{"compound": "Ga6FeY2", "system": "(111) film, around 15 Å in thickness, indices relative to the ordered structure's axes, outermost Ga exchanged for Zn", "method": "SOGGA", "magnetic moment [μB/atom]": 0.2}
{"compound": "MnWTa2", "space_group": "P4/mmm", "system": "(110) facet, 4.4 Å slab", "method": "PBEsol+SOC", "magnetic moment [μB/atom]": 0.3}
{"compound": "Ir2Sr3BaO9", "space_group": "P-3m1", "method": "GGA-PBEsol", "magnetic moment [μB/atom]": 0.3}
{"compound": "Pt3Rh4Fe2", "space_group": "C2/m", "method": "GGA-PBEsol", "remark": "not the ground state", "magnetic moment [μB/atom]": 0.8}
{"compound": "Co9MoTa2", "space_group": "P-3m1", "system": "(0001) facet, 6.2 Å slab", "method": "HSE", "magnetic moment [μB/atom]": 1.0}
{"compound": "lambda-MnO2", "method": "vdW-DF2", "remark": "not the ground state", "magnetic moment [μB/atom]": 1.0}
{"compound": "ordered Mn2Ga0.5Al2.5", "space_group": "C2/m", "system": "(100) facet, 17.7 Å slab", "method": "r²SCAN", "magnetic moment [μB/atom]": 1.2}
{"compound": "NiV", "space_group": "P4/nmm", "system": "(001) facet, 10.8 Å slab", "method": "WC", "magnetic moment [μB/atom]": 0.4}
{"compound": "Co3FeZr4", "space_group": "I4/mmm", "method": "GGA-PBEsol", "remark": "doubtful: it relaxed to a cell whose proportions differ from the given one's by over 8%", "magnetic moment [μB/atom]": 0.3}
{"compound": "Co2RhHf3", "space_group": "P4/mmm", "system": "(101) facet, 11.9 Å slab", "method": "r²SCAN", "magnetic moment [μB/atom]": 0.3}
{"compound": "MnNaRb2O4", "space_group": "P2_1/m", "system": "(010) facet, 8.9 Å slab", "method": "GGA-PBEsol", "magnetic moment [μB/atom]": 0.2}
{"compound": "NbCrCN", "space_group": "R3m", "system": "(11-20) facet, 9.2 Å slab", "method": "GGA-PBEsol", "magnetic moment [μB/atom]": 0.1}
{"compound": "CoIr2Sc3", "space_group": "P-3m1", "system": "(10-10) facet, 11.6 Å slab", "method": "SOGGA", "magnetic moment [μB/atom]": 0.0}
{"compound": "Mn2CaNP", "space_group": "Cmcm", "system": "(100) facet, 7.1 Å slab", "method": "GGA-PBEsol", "magnetic moment [μB/atom]": 0.6}
{"compound": "AlCoVTi", "space_group": "F-43m", "system": "(110) facet, 4.2 Å slab", "method": "GGA-PBEsol", "magnetic moment [μB/atom]": 0.8}
{"compound": "Ru2CoCuAl4", "system": "(110) film, about 8 Å thick, with Ag for the outermost Al", "method": "GGA-PBEsol", "magnetic moment [μB/atom]": 0.1}
{"compound": "rutile VO2", "method": "LDA", "magnetic moment [μB/atom]": 0.3}
{"compound": "Ga2CoIr", "space_group": "P4/mmm", "method": "r²SCAN", "magnetic moment [μB/atom]": 0.1}
{"compound": "Fe4Co8In3Ga", "space_group": "Pm-3m", "method": "OFR2", "magnetic moment [μB/atom]": 1.3}
{"compound": "CoGe", "space_group": "Pnma", "system": "(100) facet, 10.7 Å slab", "method": "GGA-PBEsol", "magnetic moment [μB/atom]": 0.3}
{"compound": "Cu2NiMn", "space_group": "I-4m2", "system": "(100) facet, 3.6 Å slab", "method": "GGA-PBEsol", "magnetic moment [μB/atom]": 1.1}
{"compound": "Co4FeMn5", "space_group": "P4/mmm", "system": "(110) facet, 7.9 Å slab", "method": "optPBE-vdW", "magnetic moment [μB/atom]": 2.3}
{"compound": "AgNiCo2", "space_group": "P4mm", "system": "(110) facet, 3.7 Å slab", "method": "AM05", "magnetic moment [μB/atom]": 1.1}
{"compound": "Zn2CuP2O8", "space_group": "P-1", "method": "BEEF-vdW", "magnetic moment [μB/atom]": 0.1}
{"compound": "Ni4PtFe2", "space_group": "Cm", "system": "(010) facet, 6.4 Å slab", "method": "GGA-PBEsol", "magnetic moment [μB/atom]": 1.3}
{"compound": "rock-salt CrN", "space_group": "Fm-3m", "system": "(001) surface, 6.1 Å film", "method": "HSE", "remark": "not the ground state", "magnetic moment [μB/atom]": 1.5}
{"compound": "Cr2ReO6", "space_group": "P4_2/mnm", "system": "(001) facet, 9.0 Å slab", "method": "vdW-DF-C09", "magnetic moment [μB/atom]": 0.7}
{"compound": "RuFeRhGa", "space_group": "F-43m", "system": "(110) surface, 8.4 Å film", "method": "HSE", "magnetic moment [μB/atom]": 1.2}
{"compound": "MnRbCsI6", "space_group": "F-43m", "method": "GGA-PBEsol", "magnetic moment [μB/atom]": 0.3}
{"compound": "FeRuZrSc", "space_group": "F-43m", "system": "(110) facet, 11.1 Å slab", "method": "HSE", "magnetic moment [μB/atom]": 0.4}
{"compound": "Ce2S3", "system": "(001) film, roughly 8 Å in thickness, outermost S sites occupied by O", "method": "GGA-PBEsol", "magnetic moment [μB/atom]": 0.4}
{"compound": "ZnIrMnTi", "space_group": "F-43m", "system": "(110) facet, 8.5 Å slab", "method": "r²SCAN", "remark": "doubtful", "magnetic moment [μB/atom]": 0.7}